Calculated properties

Q: What does r2SCAN+rVV10 give for PbThSb (space group P4/nmm, tetragonal)?
A: The magnetization M is 0.00 Bohr magnetons per atom.

Q: What does r²SCAN give for Mg2LaLi (space group P4/nmm, tetragonal)?
A: The ρ is 3.14 g/cm3, the energy relative to competing phases is 18 meV atom⁻¹, the cohesive energy per atom is 2.33 eV per atom and the density of states at the Fermi level is 0.36 per eV per atom.

Q: What does r²SCAN give for WTiZnO6 (space group P21, monoclinic)?
A: The V/N is 12.2 Å³/atom.

Q: What does r²SCAN give for Sn2Au2LiNa2 (space group P-4m2, tetragonal)?
A: The G-modulus is 22 GPa and the modulus of elasticity is 58 GPa.